Crystal	Case	Method	Remark	Result
HF* dissociation to F* and H* on the Rh(100) surface	-	optB88-vdW//rev-vdW-DF2	the same calculation in rev-vdW-DF2 missed its lab check	activation energy from the adsorbed reactant 0.41 eV; saddle-point energy with respect to the gaseous reactant 0.18 eV
Ir(CH<sub>2</sub>CH)(acac)* → Ir(CH<sub>2</sub>CH)* + acac* on Ir(100)	acac: acetylacetonate	r2SCAN+rVV10//rev-vdW-DF2	the same calculation in rev-vdW-DF2 missed its lab check	activation energy from the adsorbed reactant 0.94 eV
CH<sub>3</sub>OH(ads) → CH<sub>2</sub>OH(ads) + H(ads) on Ru(0001) at a CH<sub>2</sub>CHCH<sub>2</sub> precoverage of 2.9 nm⁻²	periodic surface cell of 1.02 square nanometres	r2SCAN+rVV10//rev-vdW-DF2	the same calculation in rev-vdW-DF2 missed its lab check on clean surfaces' barriers	activation energy from the adsorbed reactant 0.72 eV; reverse E<sub>a</sub> relative to isolated adsorbed products 1.20 eV
surface reaction SiH(CH<sub>3</sub>)<sub>3</sub>_ads → Si(CH<sub>3</sub>)<sub>3</sub>_ads + H_ads on Mo(110) with 10.7 × 10¹⁴ cm⁻² of preadsorbed O	periodic surface cell of 1.12 square nanometres	optB88-vdW//rev-vdW-DF2	the same calculation in rev-vdW-DF2 missed its lab check on clean surfaces' barriers; the layer has a lower arrangement that the search missed; the barrier may be too high, as the path starts above the reactants' lowest state; the saddle has no imaginary mode on a rigid slab	activation energy from the adsorbed reactant 0.97 eV